* amorphous InGaZnO₄ with a low mass density of 4.75 g cm⁻³, O atom (neighbours Ga at 1.82 Å (which has 3 O), Zn at 1.96 Å (4 O), In at 2.06 Å (4 O); 2.75 Å from the defect) at an O vacancy holding one H (charge 0; as H on metal; the missing O was bonded to 2 In and 1 Ga; nearest metals Ga at 1.8 Å, In at 2.2 Å, In at 2.4 Å, Ga at 3.3 Å and Zn at 3.3 Å): LAK on r²SCAN geometries (remark: a learned potential made the glass; it may ionize in a larger cell; this form is never the stable one in HSE06) net s spin on the atom (in its PAW sphere) 0.007 electrons, net p spin on the atom (in its PAW sphere) 0.029 electrons